2H-MoS2 (P63/mmc) with Zr on 2% of the Mo sites (3.7×10²⁰ cm⁻³), bulk layered crystal, periodic array of neutral dopants, at the undoped r2SCAN+rVV10 lattice, no spin-orbit coupling by TASK on r²SCAN+rVV10 geometries (remark: not checked against measurements; its carriers just fill a band of the ordered array, and might be free in a random alloy) -> energy of the conduction valley at K relative to the valley between Γ and K (undoped host) -0.072 eV, change on doping in the energy of the conduction valley at K relative to the valley between Γ and K 0.015 eV
β-gallium(III) oxide, Ca-vacancy pair (Ca$_{Ga}$–V$_{Ga}$), ground-state configuration in each charge state by r2SCAN meta-GGA (remark: the supercell may bias an open shell's anisotropy; not checked against measurements) -> dΔE_f/dε for (001) in-plane biaxial strain (positive in tension), q = -1, ε$_F$ = 0 at the VBM -289 meV/%, strain derivative of the defect formation energy under uniaxial tension along [100], charge state -1, Fermi level at the VBM -94 meV/%
HfZrO$_4$ (HZO) (Pc), substitutional Si impurity at the Hf site (Si$_{Hf}$), N↑ − N↓ equivalent to 1 μB at q = +1 and 0 μB at q = 0 by HISS (remark: it has rearranged away from the named sites; such barriers missed their lab check, and real ones can be far lower) -> E$_b$,n (classical, CC diagram, q = +1 before capture) 1.96 eV, Marcus-theory energy barrier to electron capture, initial charge +1 1.67 eV
CoSi$_2$ (cobalt disilicide) (Fm$\bar{3}$m), interstitial Cr atom (Cr$_{i}$) by RPBE on r²SCAN geometries (remark: not checked against measurements) -> dissolution energy of Cr, referenced to bulk Cr -0.45 eV
reaction AlH3(N(CH3)3)* → AlH3* + N(CH3)3* on Al/Ni-terminated NiAl(110) precovered with 2.4 dmap per nm², 1.64 nm² cell, dmap: 1-dimethylamino-2-propoxide by RPBE//rev-vdW-DF2 (remark: the layer has a lower arrangement that the search missed; the barrier may be far too high, as the path may not begin at the reactant's lowest pose) -> activation energy from the adsorbed reactant 1.43 eV
the aqueous cleavage of the In-O bond of In(OH)F(H2O)-OIn(OH)2(H2O) (a cluster model of In2O3) by HF, 3 further explicit waters, etchant at 1 mol/L, a path on which the metal first binds the new group by ωB97M-V/C-PCM//B3LYP-D4 (remark: this method missed its lab check; the metal has fewer neighbors than in many solids, so may react far more easily than its film; the metal may hold too few waters; ωB97M-V's barriers on metals are below measured ones; forms with a further bridge, which can be much lower, were left out) -> overall free-energy barrier ΔG‡ (25 °C, largest climb from the reactants or any earlier minimum) 48.6 kJ mol⁻¹, log10 of the Eyring rate constant per bond (s⁻¹) at 25 °C and 1 M etchant 4.3
ZnO (zinc(II) oxide), Cu-N pair (Cu$_{Zn}$–N$_{O}$), charge -1, spin 1/2, about C3v symmetry, nucleus: Zn with 1 N at 1.92 Å and 3 O at 2.01 to 2.03 Å, 3.09 Å from the atom with the most spin, mean of 3 alike by PBEsol on HSE06 geometries -> C$_Q$(⁶⁷Zn) -20.4 MHz, local spin population from Voronoi analysis 0.015 electrons
amorphous La$_2$Si$_2$O$_7$ with one added Ni atom, for q = -1, averaged over cells with only the lowest-energy site of each counted by r2SCAN meta-GGA (remark: this method missed its lab check; a learned potential made the glass) -> first-neighbour distance of the Ni atom 2.00 angstrom
Ga–N bond cleavage in Ga(NH$_2$)$_2$(NH$_3$)-NHGa(NH$_2$)$_2$(NH$_3$) (a cluster model of GaN) by F⁻ in aqueous solution, 3 additional explicit water molecules, 1 M etchant, pathway in which the metal first binds the incoming group by r²SCAN-D4/SMD//B3LYP-D4 (remark: this method missed its lab check; the metal has fewer neighbors than in many solids, so may react far more easily than its film; the metal may hold too few waters; ωB97M-V's barriers on metals are below measured ones; forms with a further bridge, which can be much lower, were left out) -> overall free-energy barrier ΔG‡ (25 °C, largest climb from the reactants or any earlier minimum) 52.8 kJ mol⁻¹, log10 of the Eyring rate constant per bond (s⁻¹) at 25 °C and 1 M etchant 3.5
amorphous In-Ga-Zn oxide (In:Ga:Zn = 1:4:1), O atom (bonded to 2 Ga and 1 Zn; 2.62 Å from the defect) at an O vacancy holding two H (charge +2; as one H on metal and a hydroxyl; the missing O was bonded to 3 Ga; nearest metals Ga at 1.5 Å, Zn at 2.9 Å, Ga at 3.0 Å, Ga at 3.0 Å and Ga at 3.0 Å) by HSE06 on r²SCAN geometries (remark: such values missed their lab check; a learned potential made the glass; includes a lasting rearrangement of the glass) -> C_Q (e²qQ/h) of ¹⁷O 5.22 MHz
gas-phase conversion of SiH$_2$I$_2$ to PH$_2$SiHI$_2$ via protonolysis by PH$_3$ with release of H$_2$ by ωB97M-V//ωB97X-D3(BJ) -> molar reaction enthalpy Δ$_r$H at T = 298 K -11.5 kJ mol⁻¹, reaction Gibbs free energy (T = 100 °C, p = 1 bar) -1.7 kJ mol⁻¹, reaction Gibbs free energy (T = 200 °C, p = 1 bar) 0.6 kJ mol⁻¹, reaction Gibbs free energy (T = 300 °C, p = 1 bar) 2.5 kJ mol⁻¹, reaction Gibbs free energy (T = 400 °C, p = 1 bar) 4.3 kJ mol⁻¹
SiC (4H polytype, (0001) face, H-covered), reaction Cl(g) + H* → HCl(g) (abstraction by a radical) at a surface Si atom, lateral cell size 0.98 nm² by HSE06-D3(BJ)//r²SCAN+rVV10 (remark: r2SCAN+rVV10 missed its lab check on barriers; no saddle was found) -> overall barrier for reaction and desorption, taken as the largest uphill energy difference from any earlier to any later state 0.31 eV